Simulation summary

| Compound | Space group | Functional | Remark | Result |
|---|---|---|---|---|
| MgB2SeS3 | Cm | r²SCAN | - | hole mass (harmonic mean over directions) 0.591 m_e; highest zone-centre vibration of the computed cell 775.8 cm⁻¹; energy of mixing from MgB2S4 and MgB2Se4 in the I4/m structure 3.378 meV/atom |
| BeCd2Se3 | Cc | TASK | - | hole mass (harmonic mean over directions) 0.543 m_e |
| HfThSi2O8 | I-4m2, #119 | MS1 | - | hole mass (harmonic mean over directions) 1.223 m_e; energy of mixing from ThSiO4 and HfSiO4 in the I41/amd structure 68.20 meV/atom |
| KHCl2 | C2/c, #15 | rMGGAC | doubtful | hole mass (harmonic mean over directions) 2.237 m_e |
| ZrSn2S3Se3 | P3m1, #156 | r2SCAN+D3(BJ) | - | hole mass (harmonic mean over directions) 0.357 m_e |
| Al4BSb5 | Imm2, #44 | N12 | - | hole mass (harmonic mean over directions) 0.137 m_e |
| Ba2AlTaO6 | Fm-3m, #225 | TASK | doubtful | hole mass (harmonic mean over directions) 1.243 m_e |
| Ba2MgB2S6 | C2/m, #12 | WC | doubtful | hole mass (harmonic mean over directions) 0.671 m_e |
| Rb2Na2TiSe4 | C222, #21 | r²SCAN | - | hole mass (harmonic mean over directions) 1.330 m_e; highest zone-centre vibration of the computed cell 346.9 cm⁻¹ |
| Cs2NaAlBr3F3 | Fmm2, #42 | r²SCAN | doubtful | hole mass (harmonic mean over directions) 1.070 m_e |
| Li4NBr | R-3m, #166 | DFT-LDA | doubtful | hole mass (harmonic mean over directions) 0.932 m_e |
| Zn7S4TeSe2 | Cm | optB88-vdW | - | hole mass (harmonic mean over directions) 0.343 m_e |